Compound  Space group  Case  Theory  Result  experiment
CuCo$_{3}$Ge$_{4}$  R3  -  DFT (r2SCAN)  average volume per atom 12.5 Å³ per atom  -
AgLiKSbS$_{4}$  I$\bar{4}$  (100) surface  r²SCAN+rVV10  IP 5.77 eV  -
Si$_{2}$AsH$_{4}$  R$\bar{3}$  -  r²SCANh  average volume per atom 34.1 Å³ per atom  -
ramsdellite TiO$_{2}$  Pnma  (210) surface  DFT (r2SCAN)  surface energy 0.72 J/m^2  TiO2 (rutile, P42/mnm): mean surface energy = 2.2 J/m² (surface enthalpy)
Mo$_{2}$NbO$_{6}$  P4$_{2}$/mnm  -  r²SCAN+rVV10  formation energy per atom -2.34 eV atom⁻¹  -
Sn$_{2}$Ca$_{5}$As$_{6}$  Pbam  -  r²SCAN+rVV10  formation energy per atom -1.04 eV atom⁻¹  -
GaMgIO$_{6}$  P4$_{2}$nm  -  r²SCAN+rVV10  total magnetic moment per atom 0.00 μB/atom  -
Sn2Nb2O7  C2/c  -  DFT (r2SCAN)  shear modulus G 27 GPa; modulus of elasticity 65 GPa  -